Simulation summary

Compound & Symmetry & Theory & Result \\
\hline
orthorhombic RbCuPu$_{2}$S$_{4}$ & Cmcm & r2SCAN meta-GGA & electron mass (along a) 1.5 m_e; electron mass (along c) 16 m_e; electron mass (along b) 20 m_e \\
MgH4C4O6 & I222 & r2SCAN meta-GGA & electron mass (along a) 2.4 m_e; electron mass (along c) 4.4 m_e; electron mass (along b) 7.1 m_e \\
orthorhombic KSr$_{2}$NpO$_{5}$ & Immm & r2SCAN meta-GGA & electron mass (along b) 25 m_e; electron mass (along c) 26 m_e \\
KRh(SO4)2 & C2/m & r2SCAN meta-GGA & electron mass (along b) 0.75 m_e; electron mass (at 5° from a) 11 m_e \\